| crystal | case | method | remark | result |
|---|---|---|---|---|
| Cu(111) on YVO4(100) (zircon structure) | - | r²SCAN+rVV10 | - | interface distance d_int 1.93 Å |
| film of HoMg (110) (Pm-3m) on YScO₃ (100) (Pnma) | - | r²SCAN+rVV10 with HSE06 band edges | this method failed a lab check: a barrier's change between two metals on one substrate; 4f levels left out | n-type Schottky barrier height 1.69 eV; p-type Schottky barrier height 4.61 eV |
| LaAlO₃/YAlₓGa₁₋ₓO₃ (x = 0.5) heterostructure grown on LaAlO₃(001) | - | a dielectric-dependent hybrid+SOC | this method failed a lab check: barrier for electrons | ΔE_c (YAl₀.₅Ga₀.₅O₃ relative to LaAlO₃) 1.557 eV |
| SnO (001) (P4/nmm) on a Ga₂Se₃ (010) (Cc) substrate | - | r²SCAN+rVV10 | - | separation work 0.46 J m⁻²; shortest interfacial contact distance 2.66 Å; interfacial dipole energy -0.58 eV |
| RbGeI₃ (110) (Pm-3m) on a RbO (001) (Immm) substrate | - | r²SCAN+rVV10 | - | separation work 0.33 J m⁻²; shortest interfacial contact distance 3.74 Å; interfacial dipole energy 2.96 eV |
| MoP (10-10) (P-6m2) on a ZrSe₃ (001) (P2₁/m) substrate | - | r²SCAN+rVV10 | this method failed a lab check: work of separation | separation work 0.35 J m⁻² |
| SrCaSn (001) (Pnma) on a CdSe (0001)A (P6₃mc) substrate | - | r²SCAN+rVV10 | - | separation work 1.12 J m⁻²; shortest interfacial contact distance 2.76 Å; interfacial dipole energy -1.11 eV |
| film of Mo₂GaC (10-10) (P6₃/mmc) on CdSnAs₂ (101) (I-42d) | - | r²SCAN+rVV10 with HSE06 band edges | this method failed a lab check: a barrier's change between two metals on one substrate | n-type Schottky barrier height -0.08 eV; p-type Schottky barrier height 0.27 eV |
| TiSi/InP (110) interface | - | r2SCAN meta-GGA | - | interface energy E_int 0.46 J m⁻² |
| Se substituting for N at the AlN/GaN(0001) heterointerface | 2.85×10¹⁴ per cm² | r2SCAN meta-GGA | - | energy to transfer the dopant from the GaN interior to the interface 0.03 eV; energy to transfer the dopant from the AlN interior to the interface -0.87 eV; impurity energy difference (AlN bulk minus GaN bulk) 0.90 eV |
| Hf (0001) (P6₃/mmc) on a SrSiO₃ (10-1) (C2/c) substrate | - | r²SCAN+rVV10 | - | shortest interfacial contact distance 2.19 Å; interfacial dipole energy 2.11 eV |
| HfSSe on CdI2 | - | r²SCAN+rVV10 | - | interlayer binding energy per unit area 11.37 meV Å⁻²; vertical distance between the layers 3.63 Å; interface dipole potential step 0.096 eV |
| CuAl₂ (110) (I4/mcm) on an AlAs (110) (F-43m) substrate | - | r²SCAN+rVV10 | this method failed a lab check: work of separation | separation work 1.08 J m⁻² |
| crystalline Mo₃TiC₄/a-ZrO₂ interface, with 2 interfacial O atoms per nm² | - | r2SCAN meta-GGA | a learned potential made the glass | work function of the separated electrode 5.265 eV; W_sep (unrelaxed) 2.663 J m⁻² |
| LaCd (100) (Pm-3m) on a CuInTe₂ (001) (I-42d) substrate | - | r²SCAN+rVV10 | - | shortest interfacial contact distance 2.98 Å; interfacial dipole energy -2.42 eV |
| PdS₂/WS₂ bilayer | - | HSE06 with r²SCAN's spin-orbit shift | - | theoretical band gap of WS₂ 2.044 eV; theoretical band gap of PdS₂ 2.214 eV |